{"formula": "outward diffusion of N at the Si-terminated IrSi(011) surface", "case": "axes b < a < c, the most weakly bound atom of an adsorbed layer of 5.1 N atoms/nm² (4 per cell), with the others left on the surface, from its most stable site up to 2.15 Å deep to that on the surface", "xc": "r²SCAN+rVV10 on rescaled rev-vdW-DF2 geometries", "remark": "not checked against measurements; the layer reconstructs the surface, and other reconstructions may be lower; a whole plane shifted sideways, so it may depend on the slab's size; metastable, as a structure with another adatom moved lies lower; the saddle leads to a state with another adatom moved", "overall barrier (without zero-point energy) [eV]": 1.56}
{"formula": "β-phase Si3N4 (0001) surface with areal densities of 6.0 NH2/nm² and 6.0 NH/nm²", "case": "band of the wag of NH2 bonded to Hf and Si (mixed with the twist of NH2 bonded to Hf and Si; the higher in wavenumber of 2 such; one mode per cell) at the reacting site before the step N-HfCl2(NH2)* + NH3 → N-HfCl(NH2)2* + HCl (earlier: HfCl4 binds at N-H and loses Cl as HCl, then NH3 replaces the grafted group's Cl with NH2, releasing HCl), cell area 1.5 nm²", "xc": "DFT-PBEsol", "remark": "such values missed their lab check in r2SCAN+rVV10", "harmonic wavenumber [cm-1]": 978}
{"formula": "Ag at the Σ11 (113)[1-10] STGB in bcc Mo", "case": "0.99 nm² per solute atom", "xc": "RPBE", "remark": "only its sign in r2SCAN was checked against measurements", "Rice-Wang change in the work of separation per solute atom (negative if embrittling) (solute left where the cleavage finds it) [eV]": -0.80}
{"formula": "tetragonal BaTiO3", "sg": "P4mm", "case": "Pt on Ba's site", "xc": "DD-RSH-CAM", "remark": "the perfect host is probably unstable at 0 K", "zero phonon line (electron capture at charge +1) [eV]": 2.55, "relaxation energy (electron capture at charge +1) [eV]": 1.18, "mean phonon energy (electron capture at charge +1) [meV]": 73, "lower bound on the Huang Rhys factor (electron capture at charge +1)": 16.2, "classical barrier to nonradiative capture (electron capture at charge +1) [eV]": 0.40, "emission peak if radiative (electron capture at charge +1) [eV]": 1.37}
{"formula": "hafnium disilicide", "sg": "Cmcm", "case": "isolated [100] nanowire with a diameter of 0.58 nm, made, wire stoichiometry Hf2Si4, 6 atoms in the 1D unit cell", "xc": "DFT-r2SCAN", "remark": "magnetic here, unlike the bulk, perhaps spuriously; another spin state competes", "largest atomic magnetic moment [μB]": 0.16, "lowest atomic magnetic moment (negative if opposed to the largest) [μB]": 0.01, "net sum of the atomic magnetic moments (per 6-atom cell) [μB]": 0.46}
{"formula": "α-cristobalite SiO2(101) surface with 4.9 single silanol groups per nm²", "case": "band of the O-H stretch of OH bonded to Si (one mode per cell) at the reacting site after the step O-Ru(C5H5)* + H2O → O-Ru(OH)* + CpH (earlier: RuCp2 binds at O-H and loses Cp as CpH), cell area 1.6 nm²", "xc": "rev-vdW-DF2", "remark": "not checked against measurements; the product may have lower forms", "infrared intensity (per cell, field normal to the surface) [km/mol]": 14}
{"formula": "a regular Hf-O bond near the interface of amorphous HfO2 on amorphous SiO2 (model 2)", "case": "0.9 Å into the amorphous HfO2 from interface 1, total charge 0, reaction: among the atoms of Hf-O + H2, a step that breaks Hf-O and H-H and forms Hf-O, Hf-H, Hf-O and O-H", "xc": "HISS", "remark": "one path at one site in one model; may include a change elsewhere in the stack; not checked against measurements", "energy of the initial state relative to the neutral site alone and H2 in the gas [eV]": 1.22}
{"formula": "self-supporting (101)-cut sheet of tetragonal anatase (I41/amd) TiO2 made up of 6 layers of cations", "case": "Dy-doped on Ti sites in a 2×1 cell, 2 Dy and 1 O vacancy per 39 Å² cell, bare, dopants in the outermost cation layer", "xc": "LDA on r²SCAN+rVV10 geometries", "remark": "the same calculation in r2SCAN+rVV10 missed its lab check", "segregation energy from the film's middle (negative if favorable) [eV per Dy]": -0.375}
{"formula": "bilayer of boron phosphide on MoSSe (Se-Mo-S from the bottom) in AbA Cb stacking", "case": "atomic planes listed from the bottom, A/B/C for anions, layers strained to share one in-plane unit cell", "xc": "rev-vdW-DF2 with spin-orbit coupling", "remark": "not checked against measurements", "valence band maximum relative to the vacuum above (at K) [eV]": -5.378, "share of the valence band maximum on layer 1 from the bottom [%]": 18, "share of the valence band maximum on layer 2 from the bottom [%]": 82, "conduction band minimum relative to the vacuum above (at K) [eV]": -4.422, "share of the conduction band minimum on layer 1 from the bottom [%]": 8, "share of the conduction band minimum on layer 2 from the bottom [%]": 92}
{"formula": "(110)-oriented tungsten with 4.7 × 10¹⁴ fluorine atoms/cm² added to its bare surface", "case": "recoil ejection of W from the surface, kick along the outward normal to W, 10 W-W and 1 W-F bonds to the surface, 1.59 Å below the highest atom, 0.85 nm² cell at 0 K, one trajectory at 11.67 eV recoil", "xc": "r²SCAN molecular dynamics", "rise of the W (at 15.73 fs) [Å]": 0.54, "rise of the W (at 33.07 fs) [Å]": 1.07, "rise of the W (at 49.13 fs) [Å]": 1.51, "rise of the W (at 72.01 fs) [Å]": 2.07, "rise of the W (at 94.9 fs) [Å]": 2.54, "rise of the W (at 124.32 fs) [Å]": 3.05}
{"formula": "gaseous Te(NHMe)(NEtMe)⁻", "case": "doublet, anion of: (ethylmethylamido)(methylamido)tellurium", "xc": "ωB97X-D3(BJ)", "zero-point energy [eV]": 4.395}
{"formula": "Si at the Σ9 symmetric tilt grain boundary with [1-10] tilt axis and (114) habit plane in fcc Cu", "case": "on the most open Cu site of the GB, 1 solute/1.08 nm²", "xc": "DFT-r2SCAN", "remark": "this method missed its lab check", "segregation energy from a substitutional site in bulk Cu (negative if bound) [eV]": 0.21}